Calculated properties

orthorhombic K2PdTe2 (space group #71) by GGA-PBEsol → volume per atom 31.8 Å³/atom
tetragonal As3Ba2Pd4Zn (space group #115), neutral zinc-on-arsenic antisite (Zn_As) (5-fold site), 30-atom supercell, referenced to the pure elements by GGA-PBEsol → E_f 0.86 eV
(110) tetragonal Ir5MgMo4 surface (space group #123), d_slab = 5.9 Å by HSE → average DOS within approximately ±0.2 eV of the Fermi level 0.628 states/eV per atom
MgHg2O3 (space group P1) by DFT-LDA → calculated VBM–CBM gap 0.62 eV
(110) cubic AgAuPdSn surface (space group #216), d_slab = 4.6 Å by GGA-PBEsol (remark: doubtful) → average DOS within approximately ±0.2 eV of the Fermi level 0.483 states/eV per atom
hexagonal Ag2Al3La (space group #191) by GGA-PBEsol → average DOS within approximately ±0.4 eV of the Fermi level 0.306 states/eV per atom
hexagonal MoN3W2 (space group #187), neutral molybdenum vacancy (V_Mo), 24-atom supercell, referenced to the pure elements by GGA-PBEsol → E_f -0.82 eV
TiNbC (space group R3m) by SevenNet-l3i5 (machine-learned potential) → elastic constant C44 40.02 GPa, Poisson's ratio (Voigt–Reuss–Hill average) 0.312, polycrystalline longitudinal sound velocity 5.858 km s⁻¹, shear sound speed (polycrystalline) 3.064 km s⁻¹, Debye temperature from elastic constants 425.4 K
monoclinic NiSb7Te6 (space group #12), dopants on nearby sites by r²SCAN (remark: doubtful: it includes the strain energy of another functional's geometry) → pair interaction energy E_int (negative values indicate attraction) -0.525 eV
YPt3As (space group I4mm), (100) surface, 8.0 Å film by r²SCAN → surface energy γ 1.43 J/m2
(101) tetragonal HfIn3Sc2 surface (space group #123), d_slab = 12.2 Å by HSE12s (remark: doubtful: it includes the strain energy of another functional's geometry) → surface energy γ 1.33 J/m2
hexagonal perovskite Ba5O15Ta4, arsenic dopant on an oxygen site (As_O) (site 3 of 3), 1 of 15 replaced by TM → calculated width of the largest electronic gap close to E_F 0.608 eV, calculated occupied-unoccupied gap 0.000 eV; vs expt.: Ba5O15Ta4 (P-3m1): optical gap 4.06 eV (undoped)
Ca2RhZn3, (10-10)-cut slab, ~9 Å thick, indexed on the ordered crystal's axes, outermost Ca replaced by Ba by r²SCAN → average DOS within approximately ±0.2 eV of the Fermi level 0.576 states/eV per atom
(11-20) rhombohedral PtRu6 surface (space group #166), d_slab = 6.7 Å by GGA-PBEsol → electron work function 4.62 eV
monoclinic AsSe5Zr4 (space group #12) by GGA-PBEsol → average DOS within approximately ±0.4 eV of the Fermi level 0.386 states/eV per atom
(110) tetragonal Cu2Hf surface (space group #139), d_slab = 6.9 Å by DFT-LDA → calculated VBM–CBM gap 0.00 eV